Formula & Symmetry & System & Method & Remark & Result & experiment \\
\hline
TiVGe4 & F222 & (110) surface, 6.4 Å film & DFT-r2SCAN & - & D(E) averaged from about 0.2 eV below to about 0.2 eV above E$_{F}$ 0.507 states/eV per atom & - \\
alpha-molybdenum disilicide(110) surface & - & 4.6 Å thick layer & AM05 & - & D(E) averaged from about 0.2 eV below to about 0.2 eV above E$_{F}$ 0.833 states/eV per atom & - \\
NbS$_{3}$SeW & Cm & free-standing 2D crystal, 1 ML & DFT (LDA) & - & D(E) averaged from about 0.2 eV below to about 0.2 eV above E$_{F}$ 0.461 states/eV per atom & - \\
RhCo & R-3m & (10-10) surface, 6.1 Å film & DFT-PBEsol & - & D(E) averaged from about 0.2 eV below to about 0.2 eV above E$_{F}$ 1.622 states/eV per atom; degree of spin polarisation around E$_{F}$ -32.67 %; maximum local spin moment 1.996 μB & - \\
Ge$_{2}$HfSi$_{2}$Ti(110) surface & F222 & 8.6 Å thick layer & DFT-r2SCAN & - & D(E) averaged from about 0.2 eV below to about 0.2 eV above E$_{F}$ 0.509 states/eV per atom & - \\
CdO$_{2}$Zn(110) surface & P4/mmm & 6.8 Å thick layer & DFT-PBEsol & - & D(E) averaged from about 0.2 eV below to about 0.2 eV above E$_{F}$ 0.055 states/eV per atom & - \\
Co$_{2}$Fe(11$\bar{2}$0) surface & P$\bar{6}$m2 & 7.3 Å thick layer & rev-vdW-DF2 & - & D(E) averaged from about 0.2 eV below to about 0.2 eV above E$_{F}$ 0.977 states/eV per atom; degree of spin polarisation around E$_{F}$ -61.49 %; maximum local spin moment 2.885 μB & - \\
CuZr2 & I4/mmm & - & MS2 & - & D(E) averaged from about 0.2 eV below to about 0.2 eV above E$_{F}$ 0.564 states/eV per atom; mean Fermi velocity ⟨v$_{F}$⟩ 4.192 10⁵ m/s & - \\
Co$_{2}$NiPd & Pmmm & - & DFT-PBE & - & D(E) averaged from about 0.2 eV below to about 0.2 eV above E$_{F}$ 1.147 states/eV per atom; mean Fermi velocity ⟨v$_{F}$⟩ 2.697 10⁵ m/s; degree of spin polarisation around E$_{F}$ -76.65 %; maximum local spin moment 1.768 μB & - \\
Mo$_{4}$W(110) surface & I4/m & 14.8 Å thick layer & RPBE & - & D(E) averaged from about 0.2 eV below to about 0.2 eV above E$_{F}$ 0.731 states/eV per atom & - \\
IrRu & Pmmn & - & DFT-PBE & - & D(E) averaged from about 0.2 eV below to about 0.2 eV above E$_{F}$ 0.923 states/eV per atom; mean Fermi velocity ⟨v$_{F}$⟩ 5.063 10⁵ m/s & - \\
Al$_{2}$CuNi(110) surface & P4/mmm & 4.1 Å thick layer & DFT-PBEsol & doubtful & D(E) averaged from about 0.2 eV below to about 0.2 eV above E$_{F}$ 0.365 states/eV per atom & - \\
GeNi$_{2}$Si(100) surface & P2$_{1}$ & 4.5 Å thick layer & DFT-PBE & - & D(E) averaged from about 0.2 eV below to about 0.2 eV above E$_{F}$ 0.412 states/eV per atom & - \\
marcasite iron ditelluride & Pnnm & - & DFT-PBEsol & - & D(E) averaged from about 0.2 eV below to about 0.2 eV above E$_{F}$ 0.105 states/eV per atom & - \\
PdSn$_{4}$(110) surface & Ccce & 11.2 Å thick layer & WC & - & D(E) averaged from about 0.2 eV below to about 0.2 eV above E$_{F}$ 0.395 states/eV per atom & - \\
TaW2Mo2 & C2/m & (100) surface, 6.5 Å film & DFT-PBEsol & - & D(E) averaged from about 0.2 eV below to about 0.2 eV above E$_{F}$ 0.967 states/eV per atom & - \\
B$_{2}$HfTi & Pmn2$_{1}$ & - & DFT-PBE & - & D(E) averaged from about 0.2 eV below to about 0.2 eV above E$_{F}$ 0.504 states/eV per atom & - \\
PdS$_{4}$Se$_{2}$Ta$_{2}$ & C2/m & - & PBE+D3(BJ) & - & D(E) averaged from about 0.2 eV below to about 0.2 eV above E$_{F}$ 0.181 states/eV per atom & - \\
PtSTe$_{3}$Ti & Pm & - & DFT (LDA) & doubtful & D(E) averaged from about 0.2 eV below to about 0.2 eV above E$_{F}$ 0.220 states/eV per atom & - \\
Ti4CN3 & R-3m & - & DFT-PBEsol & - & D(E) averaged from about 0.2 eV below to about 0.2 eV above E$_{F}$ 0.361 states/eV per atom & - \\
B2 MnRh & - & - & DFT (LDA) & - & D(E) averaged from about 0.2 eV below to about 0.2 eV above E$_{F}$ 0.789 states/eV per atom; mean Fermi velocity ⟨v$_{F}$⟩ 4.330 10⁵ m/s; degree of spin polarisation around E$_{F}$ 64.76 %; maximum local spin moment 3.195 μB & MnRh (tetragonal CuAu (L1_0) type, P4/mmm): ordered moment = 2.3 μB (for Mn, 77 K, neutron diffraction) \\
tantalum disulfide & R$\bar{3}$m & free-standing 2D crystal, 5 layers thick & DFT-PBE & - & D(E) averaged from about 0.2 eV below to about 0.2 eV above E$_{F}$ 0.474 states/eV per atom & - \\
MoN$_{2}$Ta(100) surface & Imm2 & 4.3 Å thick layer & DFT-PBEsol & - & D(E) averaged from about 0.2 eV below to about 0.2 eV above E$_{F}$ 0.719 states/eV per atom & - \\
Ir3Rh & I4/mmm & (100) surface, 5.7 Å film & DFT (LDA) & - & D(E) averaged from about 0.2 eV below to about 0.2 eV above E$_{F}$ 1.298 states/eV per atom & - \\
C$_{3}$HfTa$_{2}$(010) surface & Immm & 4.5 Å thick layer & DFT-PBEsol & - & D(E) averaged from about 0.2 eV below to about 0.2 eV above E$_{F}$ 0.409 states/eV per atom & - \\
GePdPtSi & P2$_{1}$/m & - & DFT-PBEsol & - & D(E) averaged from about 0.2 eV below to about 0.2 eV above E$_{F}$ 0.255 states/eV per atom & - \\
cadmium oxide & - & (001)-oriented film, ≈7-Å-thick layer & DFT-PBEsol & doubtful & D(E) averaged from about 0.2 eV below to about 0.2 eV above E$_{F}$ 0.068 states/eV per atom & - \\
C$_{2}$TaZr & R$\bar{3}$m & - & DFT-PBE & - & D(E) averaged from about 0.2 eV below to about 0.2 eV above E$_{F}$ 0.275 states/eV per atom; mean Fermi velocity ⟨v$_{F}$⟩ 7.460 10⁵ m/s & - \\
Al$_{6}$FeMo(010) surface & C2/m & 7.3 Å thick layer & DFT-PBEsol & doubtful & D(E) averaged from about 0.2 eV below to about 0.2 eV above E$_{F}$ 0.766 states/eV per atom & - \\
Al$_{3}$Li & - & (111)-oriented film, ≈12-Å-thick layer & r2SCAN+D4 & doubtful & D(E) averaged from about 0.2 eV below to about 0.2 eV above E$_{F}$ 0.374 states/eV per atom & - \\
hexagonal close-packed platinum(11$\bar{2}$0) surface & - & 8.3 Å thick layer & RPBE & - & D(E) averaged from about 0.2 eV below to about 0.2 eV above E$_{F}$ 2.155 states/eV per atom & - \\
Ga$_{2}$Li$_{3}$(0001) surface & R$\bar{3}$m & 4.6 Å thick layer & r2SCAN+D3(BJ) & - & D(E) averaged from about 0.2 eV below to about 0.2 eV above E$_{F}$ 0.531 states/eV per atom & - \\